Relaxed structures from a DFT study of O on N's site next to S on N's site in GaN (P63mc)

They can include metastable forms and reference structures, such as a clean host or a free molecule. Learned potentials proposed many of the starting structures, and made any amorphous part.

A periodic cell (Ga78N76OS), relaxed in HSE06:
156
Lattice="11.1438 -2.7574 5.1846 -1.592 -8.2721 10.3692 6.3679 -5.5148 -10.3692" pbc="T T T"
N 7.969 -6.434 -8.409
Ga 6.367 -7.359 -7.802
N 6.371 -7.353 -5.859
N 9.572 -7.361 -5.83
N 12.73 -7.352 -5.808
N 4.756 -4.588 -5.831
Ga 6.384 -9.173 -5.18
Ga 7.966 -6.459 -5.243
Ga 4.778 -6.448 -5.236
Ga 11.144 -6.428 -5.175
N 4.781 -6.461 -3.278
N 7.961 -6.505 -3.319
N 3.155 -3.665 -3.275
N 6.376 -3.651 -3.335
N 6.373 -9.203 -3.232
N 9.559 -9.207 -3.238
N 12.728 -9.189 -3.238
N 15.917 -9.191 -3.231
N 11.128 -6.419 -3.221
Ga 4.781 -4.591 -2.854
Ga 7.921 -4.662 -2.765
Ga 4.78 -10.105 -2.587
Ga 7.967 -10.121 -2.598
Ga 11.147 -10.119 -2.596
Ga 14.32 -10.107 -2.605
Ga 6.373 -7.367 -2.598
Ga 9.548 -7.368 -2.614
Ga 12.713 -7.352 -2.596
Ga 15.907 -7.354 -2.604
O 7.484 -5.081 -1.02
N 14.315 -10.09 -0.652
N 9.54 -7.373 -0.653
N 6.362 -12.856 -0.631
N 4.746 -10.144 -0.632
N 7.977 -10.147 -0.643
N 11.146 -10.112 -0.641
N 6.331 -7.512 -0.643
N 3.15 -7.395 -0.644
N 12.692 -7.335 -0.644
S 4.861 -4.524 -0.599
N 11.058 -4.545 -0.6
N 3.165 -1.8 -0.638
Ga 4.763 -11.963 0.015
Ga 7.98 -11.976 -0.004
Ga 11.147 -11.948 -0.001
Ga 14.338 -11.923 -0.002
Ga 6.365 -9.301 0.006
Ga 9.557 -9.21 -0.005
Ga 12.725 -9.177 -0.007
Ga 7.906 -6.58 -0.019
Ga 11.098 -6.397 0.005
Ga 14.285 -6.416 -0.045
Ga 1.584 -0.887 0.012
Ga 4.773 -6.672 0.069
Ga 2.976 -3.567 0.082
Ga 7.025 -3.514 0.111
N 7.969 -11.957 1.949
N 9.551 -9.192 1.95
N 7.957 -6.425 1.923
N 9.569 -14.716 1.951
N 4.774 -11.95 1.967
N 11.144 -11.946 1.954
N 14.331 -11.944 1.956
N 3.166 -9.197 1.951
N 6.373 -9.208 1.957
N 12.736 -9.189 1.953
N 4.772 -6.473 1.984
N 1.591 -6.437 1.959
N 11.139 -6.427 1.96
N 3.156 -3.672 1.993
N 6.411 -3.679 2.004
N 9.636 -3.648 2.098
Ga 6.376 -12.867 2.582
Ga 9.56 -12.876 2.588
Ga 12.735 -12.863 2.594
Ga 4.767 -10.103 2.582
Ga 7.967 -10.122 2.592
Ga 11.143 -10.111 2.592
Ga 14.327 -10.11 2.582
Ga 3.167 -7.367 2.616
Ga 6.383 -7.366 2.605
Ga 9.548 -7.351 2.581
Ga 12.726 -7.353 2.582
Ga 1.575 -4.607 2.621
Ga 4.797 -4.595 2.556
Ga 8.011 -4.584 2.62
Ga 11.185 -4.596 2.636
Ga 3.201 -1.829 2.602
Ga 6.388 -1.837 2.607
N 6.375 -12.872 4.53
N 9.545 -12.869 4.544
N 1.563 -10.091 4.542
N 4.768 -10.087 4.523
N 7.958 -10.115 4.543
N 11.138 -10.113 4.546
N 6.371 -7.358 4.547
N 9.526 -7.359 4.534
N 12.681 -7.359 4.542
N 4.779 -4.607 4.525
N 14.315 -15.619 4.583
N 12.707 -12.879 4.55
N 3.184 -7.358 4.558
N 1.596 -4.599 4.563
N 7.965 -4.61 4.57
N 11.159 -4.606 4.589
Ga 4.778 -11.927 5.101
Ga 12.72 -14.71 5.201
Ga 14.295 -11.99 5.184
Ga 7.96 -11.947 5.181
Ga 11.126 -11.949 5.193
Ga 3.17 -9.195 5.187
Ga 6.369 -9.193 5.182
Ga 9.547 -9.193 5.182
Ga 12.726 -9.197 5.192
Ga 1.602 -6.438 5.199
Ga 4.778 -6.437 5.179
Ga 7.951 -6.439 5.196
Ga 11.096 -6.445 5.192
Ga 3.198 -3.686 5.175
Ga 6.365 -3.684 5.172
Ga 9.552 -3.679 5.182
N 7.928 -11.949 7.147
N 11.114 -11.947 7.15
N 3.193 -9.203 7.138
N 6.379 -9.186 7.128
N 9.557 -9.187 7.128
N 1.603 -6.445 7.148
N 4.78 -6.44 7.134
N 7.961 -6.434 7.143
N 11.14 -6.446 7.139
N 12.719 -14.703 7.152
Ga 9.513 -12.855 7.815
Ga 12.711 -12.862 7.778
Ga 1.601 -10.108 7.772
Ga 4.796 -10.113 7.768
Ga 7.966 -10.098 7.791
Ga 11.136 -10.108 7.784
Ga 0.005 -7.35 7.784
Ga 3.195 -7.365 7.78
Ga 6.371 -7.352 7.778
Ga 9.547 -7.353 7.786
N 4.835 -10.061 9.707
N 11.16 -10.097 9.737
N 8.047 -9.973 9.717
N 3.199 -7.373 9.733
N 6.381 -7.306 9.728
N 9.574 -7.301 9.733
Ga 11.103 -11.934 10.379
Ga 3.221 -9.223 10.366
Ga 6.423 -9.133 10.361
Ga 9.604 -9.129 10.38
Ga 7.885 -11.793 10.489
N 11.162 -11.945 12.331
N 6.386 -9.18 12.329
N 9.57 -9.176 12.335
Ga 7.981 -10.081 13.003

A periodic cell (Ga78N76OS, charge +2), relaxed in HSE06:
156
Lattice="11.1438 -2.7574 5.1846 -1.592 -8.2721 10.3692 6.3679 -5.5148 -10.3692" pbc="T T T"
N 7.959 -6.434 -8.41
Ga 6.371 -7.35 -7.766
N 6.369 -7.353 -5.811
N 9.554 -7.354 -5.818
N 12.738 -7.349 -5.828
N 4.773 -4.594 -5.825
Ga 6.367 -9.202 -5.203
Ga 4.765 -6.433 -5.203
Ga 7.961 -6.44 -5.198
Ga 11.149 -6.425 -5.199
N 6.37 -9.203 -3.251
N 9.554 -9.208 -3.248
N 12.73 -9.189 -3.218
N 15.921 -9.196 -3.213
N 4.761 -6.427 -3.25
N 7.963 -6.435 -3.201
N 11.161 -6.427 -3.248
N 3.211 -3.669 -3.232
N 6.366 -3.667 -3.23
Ga 6.328 -7.376 -2.664
Ga 9.598 -7.379 -2.66
Ga 7.965 -4.569 -2.744
Ga 4.779 -10.104 -2.598
Ga 7.96 -10.113 -2.6
Ga 11.144 -10.115 -2.587
Ga 14.324 -10.116 -2.596
Ga 12.745 -7.352 -2.59
Ga 15.912 -7.36 -2.591
Ga 4.782 -4.6 -2.603
N 6.329 -7.362 -0.705
N 9.593 -7.363 -0.702
O 7.962 -4.571 -0.696
N 6.37 -12.865 -0.638
N 4.772 -10.11 -0.643
N 7.959 -10.098 -0.638
N 11.147 -10.11 -0.637
N 14.324 -10.114 -0.646
N 3.179 -7.354 -0.644
N 12.742 -7.352 -0.638
N 4.795 -4.603 -0.639
N 11.128 -4.603 -0.639
N 3.187 -1.84 -0.637
Ga 7.96 -6.5 -0.345
Ga 11.147 -11.951 -0.006
Ga 4.78 -11.948 0.001
Ga 7.958 -11.944 0.001
Ga 14.327 -11.947 -0.003
Ga 6.358 -9.204 -0.011
Ga 9.56 -9.205 -0.009
Ga 12.74 -9.194 -0.003
Ga 4.755 -6.441 -0.006
Ga 11.164 -6.44 -0.002
Ga 14.332 -6.432 -0.002
Ga 3.182 -3.672 0.005
Ga 6.296 -3.623 0.018
Ga 1.597 -0.913 0.005
N 9.534 -14.689 1.949
N 11.151 -11.968 1.946
N 14.331 -11.949 1.95
N 6.335 -9.232 1.948
N 9.577 -9.232 1.949
N 1.563 -6.431 1.948
N 4.716 -6.435 1.949
S 7.958 -6.414 1.907
N 6.347 -3.628 1.945
N 9.575 -3.631 1.948
N 4.769 -11.971 1.954
N 7.953 -11.939 1.956
N 3.174 -9.195 1.954
N 12.739 -9.193 1.953
N 11.201 -6.434 1.953
N 3.187 -3.677 1.955
Ga 6.368 -12.87 2.594
Ga 9.546 -12.854 2.586
Ga 12.744 -12.865 2.593
Ga 4.74 -10.153 2.591
Ga 11.173 -10.154 2.591
Ga 7.955 -10.11 2.598
Ga 14.325 -10.116 2.586
Ga 3.121 -7.359 2.595
Ga 12.795 -7.359 2.594
Ga 1.59 -4.598 2.593
Ga 4.765 -4.597 2.605
Ga 11.159 -4.595 2.611
Ga 3.179 -1.837 2.593
Ga 6.345 -1.777 2.596
Ga 6.119 -7.491 2.688
Ga 9.797 -7.491 2.69
Ga 7.96 -4.305 2.703
N 14.331 -15.622 4.547
N 9.555 -12.861 4.539
N 12.736 -12.869 4.545
N 1.586 -10.111 4.546
N 4.769 -10.11 4.546
N 7.958 -10.101 4.549
N 11.143 -10.114 4.543
N 3.175 -7.353 4.546
N 12.746 -7.353 4.547
N 1.592 -4.603 4.54
N 4.783 -4.599 4.546
N 6.369 -12.866 4.561
N 6.343 -7.365 4.581
N 9.579 -7.363 4.583
N 7.961 -4.562 4.588
N 11.144 -4.594 4.554
Ga 12.738 -14.703 5.187
Ga 11.149 -11.952 5.185
Ga 14.323 -11.951 5.183
Ga 4.763 -11.946 5.167
Ga 7.972 -11.942 5.164
Ga 3.176 -9.189 5.185
Ga 6.361 -9.211 5.208
Ga 9.556 -9.212 5.209
Ga 12.73 -9.194 5.182
Ga 1.584 -6.436 5.189
Ga 4.751 -6.427 5.212
Ga 7.959 -6.433 5.171
Ga 11.168 -6.423 5.215
Ga 3.18 -3.686 5.171
Ga 6.347 -3.659 5.216
Ga 9.574 -3.661 5.22
N 12.737 -14.709 7.137
N 7.972 -11.94 7.137
N 11.14 -11.949 7.14
N 3.181 -9.187 7.139
N 6.364 -9.195 7.149
N 9.544 -9.193 7.15
N 1.591 -6.434 7.14
N 7.957 -6.435 7.119
N 4.772 -6.434 7.151
N 11.147 -6.429 7.152
Ga 9.561 -12.872 7.767
Ga 12.728 -12.873 7.775
Ga 1.595 -10.105 7.778
Ga 4.768 -10.095 7.772
Ga 7.957 -10.099 7.777
Ga 11.131 -10.113 7.782
Ga 0.005 -7.351 7.778
Ga 3.179 -7.35 7.78
Ga 6.369 -7.349 7.773
Ga 9.548 -7.348 7.769
N 4.782 -10.108 9.728
N 7.949 -10.112 9.73
N 11.136 -10.115 9.734
N 6.37 -7.352 9.725
N 9.545 -7.353 9.72
N 3.183 -7.347 9.732
Ga 8.035 -11.898 10.39
Ga 11.151 -11.947 10.373
Ga 3.172 -9.176 10.368
Ga 6.367 -9.175 10.373
Ga 9.558 -9.179 10.365
N 11.141 -11.949 12.324
N 6.371 -9.188 12.323
N 9.567 -9.177 12.315
Ga 7.986 -10.053 12.97

A periodic cell (Ga78N76OS, charge +1, net moment 1 μB), relaxed in HSE06:
156
Lattice="11.1438 -2.7574 5.1846 -1.592 -8.2721 10.3692 6.3679 -5.5148 -10.3692" pbc="T T T"
N 7.958 -6.435 -8.418
Ga 6.366 -7.361 -7.794
N 6.373 -7.366 -5.845
N 9.555 -7.358 -5.814
N 12.725 -7.348 -5.792
N 4.773 -4.593 -5.818
Ga 6.367 -9.197 -5.186
Ga 4.776 -6.461 -5.244
Ga 7.956 -6.451 -5.212
Ga 11.136 -6.427 -5.171
N 4.776 -6.467 -3.284
N 7.951 -6.466 -3.256
N 3.16 -3.665 -3.279
N 6.403 -3.661 -3.295
N 6.364 -9.207 -3.234
N 9.549 -9.202 -3.232
N 12.725 -9.196 -3.238
N 15.916 -9.193 -3.227
N 11.13 -6.429 -3.222
Ga 4.781 -4.596 -2.902
Ga 7.973 -4.626 -2.723
Ga 4.769 -10.119 -2.598
Ga 7.961 -10.123 -2.599
Ga 11.142 -10.121 -2.596
Ga 14.317 -10.113 -2.607
Ga 6.361 -7.376 -2.614
Ga 9.552 -7.37 -2.6
Ga 12.722 -7.36 -2.604
Ga 15.914 -7.355 -2.599
O 8.068 -4.784 -0.783
N 14.319 -10.107 -0.656
N 6.379 -7.421 -0.652
N 12.715 -7.354 -0.652
N 6.355 -12.853 -0.641
N 4.764 -10.121 -0.641
N 7.973 -10.13 -0.646
N 11.151 -10.119 -0.643
N 3.164 -7.389 -0.645
N 9.562 -7.384 -0.645
S 4.898 -4.551 -0.63
N 11.116 -4.583 -0.628
N 3.154 -1.798 -0.642
Ga 14.296 -6.421 -0.054
Ga 4.761 -11.954 0
Ga 7.961 -11.958 -0.005
Ga 11.146 -11.952 -0.004
Ga 14.332 -11.937 -0.005
Ga 6.381 -9.258 -0.005
Ga 9.565 -9.22 -0.003
Ga 12.733 -9.191 -0.009
Ga 7.967 -6.55 0.007
Ga 11.132 -6.429 -0.003
Ga 1.563 -0.884 0
Ga 4.776 -6.688 0.092
Ga 2.983 -3.554 0.088
Ga 6.767 -3.428 0.178
N 7.959 -11.951 1.948
N 3.174 -9.196 1.946
N 6.37 -9.196 1.946
N 9.551 -9.194 1.949
N 7.953 -6.428 1.939
N 9.55 -14.708 1.958
N 4.771 -11.95 1.956
N 11.142 -11.948 1.951
N 14.327 -11.949 1.951
N 12.738 -9.192 1.951
N 4.769 -6.469 1.993
N 1.59 -6.437 1.956
N 11.141 -6.437 1.952
N 3.152 -3.669 1.992
N 9.567 -3.686 1.984
N 6.369 -3.664 2.056
Ga 6.37 -12.868 2.579
Ga 9.552 -12.865 2.587
Ga 12.732 -12.863 2.591
Ga 4.771 -10.106 2.577
Ga 7.962 -10.116 2.587
Ga 11.144 -10.112 2.589
Ga 14.324 -10.116 2.578
Ga 3.16 -7.372 2.619
Ga 6.378 -7.368 2.616
Ga 9.553 -7.358 2.586
Ga 12.731 -7.357 2.579
Ga 1.566 -4.609 2.617
Ga 4.761 -4.603 2.592
Ga 7.974 -4.599 2.629
Ga 11.156 -4.603 2.604
Ga 3.183 -1.822 2.614
Ga 6.365 -1.807 2.64
N 6.379 -12.877 4.532
N 9.551 -12.87 4.54
N 12.717 -12.882 4.545
N 1.579 -10.1 4.532
N 4.774 -10.095 4.526
N 7.959 -10.111 4.538
N 11.145 -10.111 4.543
N 9.532 -7.359 4.535
N 12.703 -7.354 4.54
N 4.764 -4.608 4.544
N 14.316 -15.629 4.552
N 3.176 -7.361 4.558
N 6.367 -7.355 4.552
N 1.587 -4.605 4.558
N 7.959 -4.606 4.567
N 11.138 -4.6 4.557
Ga 4.797 -11.93 5.114
Ga 12.727 -14.712 5.196
Ga 14.301 -11.989 5.18
Ga 7.969 -11.946 5.164
Ga 11.135 -11.949 5.183
Ga 3.175 -9.197 5.181
Ga 6.37 -9.192 5.179
Ga 9.55 -9.195 5.177
Ga 12.73 -9.196 5.191
Ga 1.588 -6.442 5.194
Ga 4.769 -6.442 5.188
Ga 7.952 -6.441 5.195
Ga 11.1 -6.439 5.184
Ga 3.181 -3.686 5.186
Ga 6.355 -3.684 5.178
Ga 9.545 -3.678 5.19
N 12.728 -14.709 7.147
N 7.961 -11.946 7.125
N 11.132 -11.95 7.137
N 3.181 -9.202 7.133
N 6.371 -9.189 7.127
N 9.554 -9.19 7.127
N 1.588 -6.445 7.142
N 4.772 -6.443 7.139
N 7.957 -6.438 7.14
N 11.135 -6.443 7.133
Ga 9.544 -12.866 7.785
Ga 12.723 -12.867 7.768
Ga 1.588 -10.107 7.767
Ga 4.782 -10.099 7.761
Ga 7.962 -10.103 7.761
Ga 11.136 -10.113 7.775
Ga -0.007 -7.354 7.774
Ga 3.182 -7.361 7.777
Ga 6.366 -7.353 7.775
Ga 9.543 -7.356 7.777
N 7.982 -10.08 9.708
N 11.145 -10.11 9.728
N 4.785 -10.012 9.703
N 3.181 -7.348 9.729
N 6.38 -7.328 9.727
N 9.554 -7.343 9.728
Ga 7.967 -11.892 10.406
Ga 11.133 -11.944 10.368
Ga 3.175 -9.176 10.374
Ga 9.568 -9.176 10.365
Ga 6.4 -9.147 10.369
N 11.142 -11.951 12.322
N 6.366 -9.184 12.329
N 9.545 -9.196 12.319
Ga 7.954 -10.108 12.969
